## Tl2Be3S4 [C222, no. 21]
r2SCAN+rVV10 results
theoretical density: 5.51 g/cc
energy relative to the most stable decomposition products: 94 meV per atom
cohesive energy (E_coh): 4.06 eV/atom